Calculations on the (010) surface plane of Cs2PbS4Zn2 [C2/m] (8.1 Å thin film) with DFT-HSE06 yield an EA of 1.97 eV.
Calculations on the (100) surface of Ba2CuGe2O7 [P-421m] (4.2 Å film) with HISS yield an EA of 2.30 eV.
With DFT-PBEsol, we obtain for the (100) surface plane of O2SrZn [Pnma] (5.8 Å thin film) (remark: doubtful: the cells may differ in a second way, such as a distortion that only some of them made, so their differences needn't come from the stated change) an EA of 3.57 eV.
With HSEsol, we obtain for the (11-20) surface of K4BeP2 [R-3m] (5.5 Å film) an EA of 1.07 eV.
With AM05, we obtain for the (010) surface of Sc2InAl2N5 [Imm2] (8.8 Å film) an EA of 2.52 eV.
With DFT-r2SCAN, we obtain for the (100) surface plane of As5Ga4In [I-4m2] (8.1 Å thin film) an EA of 3.89 eV.
With DFT-HSE06, we obtain for the (11-20) surface plane of GeSnSr2Zn2 [P-6m2] (4.5 Å thin film) (remark: doubtful: this k-mesh is coarse for a metal) an EA of 2.64 eV.
Calculations on a sheet of WMoSSe3 [P21/m] (2 layers) with r²SCAN+D3(BJ)-ATM yield an EA of 3.73 eV.
With DFT-r2SCAN, we obtain for the (11-20) surface plane of BaCaLi2P2 [P-3m1] (6.6 Å thin film) an EA of 2.26 eV.
With DFT-HSE06, we obtain for the Te_S defect in a sheet of HfS2 (1/24 substitution) an EA of 4.89 eV.
With PBEsol+D3(BJ), we obtain for a sheet of MgTe [R-3m] (layer count 2) an EA of 3.32 eV.
With DFT-HSE06, we obtain for the (100) surface plane of HgLi2Se4Si [I-42m] (14.3 Å thin film) an EA of 3.92 eV.
Calculations on the (11-20) surface plane of CdNa2STe [P3m1] (6.8 Å thin film) with DFT-r2SCAN yield an EA of 2.85 eV.
With HSE06+D3(BJ), we obtain for a sheet of MnCoO4 [C2/m] (2 layers) (remark: doubtful: this k-mesh is coarse for a metal) an EA of 6.79 eV.
With HSE06@PBE, we obtain for a sheet of 4H-I2Pb (layer number N = 1) an EA of 3.60 eV.
With WC, we obtain for the (110) surface of CdSiSb2 [I-42d] (6.7 Å film) an EA of 4.56 eV.